DFT results

## MoCo2Pt (space group I4/mmm)
r²SCAN results
density of electronic states g(E) within roughly 0.2 eV on either side of the Fermi level: 0.882 states/eV per atom
mean carrier speed at the Fermi energy: 3.449 10⁵ m/s
spin polarization near EF: -20.01 %
highest spin magnetic moment among all atomic sites: 1.122 μ_B

## Ta4CoCu3Al4 (space group Amm2), at 20 GPa
r²SCAN results
cell volume per atom: 13.0 Å³/atom

## CO2-III
rVV10 results
bulk modulus K: 10 GPa
measured: CO2 (I, Pa-3): bulk modulus 6 GPa (high-pressure phase, zero-pressure value)

## HfCoGa5 (space group P4/mmm)
r²SCAN+rVV10 results
heat of formation: -0.37 eV per atom

## LuGe (space group Cmcm), fixed YGe cell
HSE06 results
bulk modulus K: 66 GPa

## NiZnAs (space group F-43m)
HSE06 results
calculated bandgap energy: 0.00 eV

## MgZr2Mo (space group P4/mmm)
PET-MAD-S 1.6 (machine-learned potential) results
remark: without LO-TO splitting
top zone-centre optical mode: 227 cm⁻¹

## SnSi5Ge6 (space group P3m1)
PET-OMat-S (machine-learned potential) results
wavenumber of the lowest-lying optical phonon at the Brillouin zone centre (negative if imaginary): 38.88 cm⁻¹

## NbPt4Se8Te2 (space group P3m1)
r²SCAN+D3(BJ) results
lattice parameter along the a axis: 3.732 Å
cell length c: 27.89 Å
ρ: 8.687 g/cm3
avg. NN distance rNN: 2.559 Å
smallest first-neighbour distance of platinum: 2.510 Å
maximum first-shell Pt–neighbour separation r_max: 2.619 Å

## CdInGaGeN4 (space group I-4)
PBEsol results
electron band mass: 0.08 m₀

## Rh4CuAl5 (space group P4/mmm)
LAK results
remark: doubtful: it includes the strain energy of another functional's geometry
heat of formation: -0.94 eV per atom

## C3H3IN2O3 (space group P21/m), pressurized to 4.5 GPa
r²SCANh results
calculated bandgap energy: 3.13 eV

## ZrPt2In (space group P42/mmc)
r²SCAN results
cell volume per atom: 18.5 Å³/atom

## LaAu2ZnIn (space group P4/nmm)
PBEsol results
cell volume per atom: 22.1 Å³/atom

## BaCrPO6 (space group P312)
r²SCAN results
ρ: 4.571 g/cm3
avg. NN distance rNN: 1.832 Å
lattice parameter along the a axis: 4.814 Å
cell length c: 5.725 Å
Cr-site bond length averaged over the 6 nearest neighbours: 1.860 Å

## Ag2CuSbSe4 (space group Pmm2)
PET-OMAD-S (machine-learned potential) results
cell volume per atom: 25.1 Å³/atom